DFT results

dissociation of adsorbed Cu(P(CH3)3) into adsorbed Cu and adsorbed P(CH3)3 on Al/Cu-terminated θ-CuAl2(101) by rev-vdW-DF2 => d_TS(Cu-P), breaking bond 2.63 Å, magnitude of the TS imaginary frequency with the slab atoms held fixed 77 1/cm, q_ads(TS), net Bader charge -0.65 e, ZPE difference between transition state and initial state -0.02 eV